Crystal; Space group; Case; Method; Remark; Highest optical phonon frequency at Γ [1/cm]
HfGe2; Cmcm, No. 63; uniaxially strained by +2% along [001], zero transverse strain; MACE-MPA-0 (machine-learned potential); without LO-TO splitting; 201
TaMoCo2; Cmmm; -; PET-OMAD-S (machine-learned potential); without LO-TO splitting; 246
AlTaTi; P6_3/mmc, No. 194; -; PET-MAD-S 1.6 (machine-learned potential); without LO-TO splitting; 365
HfPdCoSi2; I-4m2; -; HSE06; without LO-TO splitting; 555
SnGe2C5; R3m, No. 160; -; SevenNet-l3i5 (machine-learned potential); without LO-TO splitting; 1258
In2CaP2; R-3m, No. 166; -; PBEsol; without LO-TO splitting; 278
LiTlZrF6; P312; on the lattice of LiTlTiF6; HSE06; without LO-TO splitting; 592
LiAsN2; I-42d, No. 122; -; PBEsol; without LO-TO splitting; 822